Calculated properties

WRu2Ni (space group I4/mmm, no. 139) / HISS (remark: doubtful: it relaxed to a cell whose proportions differ from the given one's by over 8%) / atomic volume: 13.1 Å^3/atom